[r²SCAN on HSE06 geometries] 4H-silicon carbide, substitutional vanadium impurity at the Si site paired with a Si-site vacancy, 4H polytype, charge -2, spin 1/2, on the hexagonal site of Si and the quasi-cubic site of Si, about C1 symmetry, nucleus: V with 4 C at 1.77 to 2.08 Å, part of the defect, 4.38 Å from the atom with the most spin (remark: transition-metal guests' couplings missed their lab check; the ground state is unsure; the orbital term is left out, and may be large): isotropic part of the ⁵¹V A tensor = -0.76 MHz, dipolar ⁵¹V hyperfine coupling T (A∥ = a_iso + 2T) = 2.62 MHz